Calculated properties

Crystal & Symmetry & System & Functional & Result \\
\hline
YInF$_6$ & P4/mmm & - & r²SCAN+SOC & atomic volume 19.2 A^3/atom \\
LiAu & Pm-3m & on the lattice of LiHg & PBE & N(E) within ~0.2 eV of E$_F$ 0.224 states/eV per atom; average Fermi velocity 10.81 10⁵ m/s; elastic stiffness coefficient c$_{11}$ 13.69 GPa; elastic stiffness coefficient c$_{12}$ 18.54 GPa; elastic stiffness coefficient c$_{44}$ 20.37 GPa \\
Fe$_2$PtNi$_9$ & P4/mmm & -1% [100] uniaxial strain & PBE & total magnetic moment per atom 0.97 μB per atom \\
BiSb$_3$Se$_4$Te$_2$ & Pm & - & PBE+D3(BJ) & lattice parameter a 7.179 Å; lattice parameter b 4.135 Å; c-axis lattice parameter 9.863 Å; density ρ 6.694 g cm⁻³; avg. NN distance r$_{NN}$ 2.855 Å; angle β between the conventional lattice vectors a and c 104.0 degrees \\